Computed values

crystal, space group, case, method, remark, result
TaWO4, Cmmm, "(010) surface, 14.1 Å film", DFT-r2SCAN, doubtful, density of states within about 0.2 eV of the Fermi energy 0.397 states/eV per atom
RuPt4, Immm, "(001) surface, 13.8 Å film", DFT-PBEsol, -, density of states within about 0.2 eV of the Fermi energy 1.126 states/eV per atom
Se6Sn2Ti, C2/m, -, DFT (LDA), -, density of states within about 0.2 eV of the Fermi energy 0.292 states/eV per atom
(11-20) AlB2-type zirconium boride surface, P6/mmm, film thickness 4.7 Å, RPBE, "doubtful: the k-mesh, or the interpolation on it, may be too coarse", density of states within about 0.2 eV of the Fermi energy 0.342 states/eV per atom
(111) CeSn3 surface, Pm-3m, film thickness 10.9 Å, DFT-PBE, -, density of states within about 0.2 eV of the Fermi energy 1.782 states/eV per atom
CaSi, -, "(100) film, about 11 Å thick", DFT-r2SCAN, -, density of states within about 0.2 eV of the Fermi energy 0.422 states/eV per atom
NiAg, -, "(110) film, about 8 Å thick", WC, -, density of states within about 0.2 eV of the Fermi energy 1.416 states/eV per atom; spin polarization ratio near the Fermi energy -71.85 %; largest single-site spin moment (m_max) 0.477 μ_B
TiNiGe2, Pmn21, "(110) surface, 9.8 Å film", DFT (LDA), -, density of states within about 0.2 eV of the Fermi energy 0.656 states/eV per atom
(11-20) hcp platinum surface, P6_3/mmc, film thickness 4.1 Å, DFT-PBE, -, density of states within about 0.2 eV of the Fermi energy 2.424 states/eV per atom
AgCuIn4, -, "slab cut parallel to the (100) plane, approximately 10 Å thick, with Al on the outermost In sites", DFT-r2SCAN, -, density of states within about 0.2 eV of the Fermi energy 0.281 states/eV per atom
TiNbRu2, P4/mmm, "(110) surface, 4.3 Å film", DFT-PBE, -, density of states within about 0.2 eV of the Fermi energy 0.816 states/eV per atom
TiNbAlC, P-6m2, -, DFT (LDA), -, density of states within about 0.2 eV of the Fermi energy 0.356 states/eV per atom
(001) AuPd surface, P2/m, film thickness 4.6 Å, DFT-PBEsol, -, density of states within about 0.2 eV of the Fermi energy 0.910 states/eV per atom
quicksilver, -, "slab cut parallel to the (101) plane, ~12 Å thick", PBEsol+SOC, -, density of states within about 0.2 eV of the Fermi energy 0.239 states/eV per atom
(100) Co2NiSi6 surface, Immm, film thickness 3.8 Å, DFT-PBEsol, -, density of states within about 0.2 eV of the Fermi energy 0.529 states/eV per atom
Bi2FeSe4, R-3m, "two-dimensional crystal, N = 2 layers", DFT (LDA), -, density of states within about 0.2 eV of the Fermi energy 0.713 states/eV per atom; spin polarization ratio near the Fermi energy -92.51 %; largest single-site spin moment (m_max) 3.265 μ_B
Heusler ScCu2In, Fm-3m, -, WC, -, density of states within about 0.2 eV of the Fermi energy 0.374 states/eV per atom; average electron speed at the Fermi level 6.060 10⁵ m/s
TaAl12, -, "(001) film, about 8 Å thick, with Ti for the outermost Al", PW91, doubtful, density of states within about 0.2 eV of the Fermi energy 1.130 states/eV per atom
(100) ε-dititanium nitride surface, P4_2/mnm, film thickness 12.3 Å, DFT-PBEsol, -, density of states within about 0.2 eV of the Fermi energy 0.875 states/eV per atom
(11-20) AlPbZr4 surface, P-6m2, film thickness 7.5 Å, DFT-PBE, -, density of states within about 0.2 eV of the Fermi energy 1.078 states/eV per atom
GeSe4Sn, P2/m, -, PBE+D3(BJ), doubtful, density of states within about 0.2 eV of the Fermi energy 0.135 states/eV per atom
1T-tantalum disulphide, -, "two-dimensional crystal, 1-layer slab", DFT (LDA), -, density of states within about 0.2 eV of the Fermi energy 0.552 states/eV per atom
(11-20) AlCTaTi surface, P6_3mc, film thickness 4.6 Å, DFT-PBE, -, density of states within about 0.2 eV of the Fermi energy 0.631 states/eV per atom
distrontium nitride, R-3m, -, DFT-PBE, -, density of states within about 0.2 eV of the Fermi energy 0.322 states/eV per atom; average electron speed at the Fermi level 4.662 10⁵ m/s